First-principles data

Formula	Case	Functional	Remark	Result
elementary step *Al(CH3CH(CH2)CH3)3Cl → *Al(CH3CH(CH2)CH3)3 + *Cl over the Al-terminated RuAl (100) facet	-	r2SCAN+rVV10//rev-vdW-DF2	this method puts whole depositions too far uphill	ΔEr (each adsorbed species calculated separately) 0.06 eV
SiCO glass without hydrogen (carbon content 9 at.%, represented by Si42C10O64)	one H2O molecule, at the migration bottleneck of one glass model, inside a ring with 9 Si and 9 O members, centred 2.36 Å from the nearest atom before gas insertion, tightest contact 1.71 Å from guest H to host O	rev-vdW-DF2 on r2SCAN+rVV10 geometries	not checked against measurements; the glass is a bond-switching model; for the intact gas, which may also react with the glass	activation energy of permeability (peak of the lowest-barrier path across the glass, gas-phase reference) 0.15 eV; diffusion barrier (highest point on the lowest-barrier path through the glass, relative to the lowest-energy site) 0.91 eV
1.0×10²¹ cm⁻³ N-doped SiC (polytype 4H, P63mc, Si-site dopant fraction 2.08%)	neutral impurity under periodic boundary conditions, hexagonal-layer site surrounded by 4 C, site-symmetry group 3m, cell held at the undoped r2SCAN lattice, without spin-orbit coupling	r2SCAN	not checked against measurements; another form is close in energy, and other methods may prefer it	calculated mean energy of the second-lowest minority-spin impurity band in the gap (above the valence band edge) 2.23 eV; calculated bottom of the second-lowest minority-spin impurity band in the gap (above the valence band edge) 2.19 eV; calculated top of the second-lowest minority-spin impurity band in the gap (above the valence band edge) 2.28 eV; filling of the second-lowest minority-spin impurity band in the gap 0.0 %; share on N of the second-lowest minority-spin impurity band in the gap 28 %; neighbor-atom character around N of the second-lowest in-gap impurity band in the minority-spin channel 32 %
the gas-phase reaction Si(CH3)3(N(C(CH3)(NCH(CH3)2))(CH(CH3)2)) → CH3CH(CH3)NC(CH3)NC(CH3)CH3 + SiH(CH3)3	-	transition-state theory on PBE0-D3(BJ) with Lindemann falloff	the same calculation in ωB97M-V missed its lab check on main-group rates	log10(k/s⁻¹) at 300 °C and 100 Pa N2 -7.7
wurtzite ZnS containing 16.7 at.% calcium relative to total cations	single-domain, fully relaxed Zn40Ca8S48 supercell, one special quasi-random structure	LDA	not checked against measurements	C11 96 GPa; C12 55 GPa; C13 47 GPa; C33 80 GPa; C44 21 GPa
cubic diamond (C)	substitutional W, +1 charge state with 1 unpaired e⁻	HSE06 (partly with r2SCAN force constants) + T-matrix	not checked against measurements; leaves out scattering by the defect's spin or reorientation; rough, as its electronic state depends on the k-points; the force constants are rough	phonon-scattering resonance frequency f_res 3.5 THz
free-standing GeO2 in the rutile structure (P42/mnm, (100) slab, thickness = 5 cation layers)	uncovered surfaces	one-shot HSE06 on r2SCAN+rVV10 orbitals and geometries	not checked against measurements	surface formation energy (mean of both faces) 1.04 J/m²; relative energy with respect to the bulk rutile phase (P42/mnm) 329.7 meV per cation
a rearranged form of hydroxylated hexagonal La2O3(0001), with OH, after replacing 7.5 OH per nm² by F	1.20 nm² cell	r2SCAN+rVV10	-	shift of the vacuum level from the unmodified surface, relative to the potential deep in the slab 1.07 eV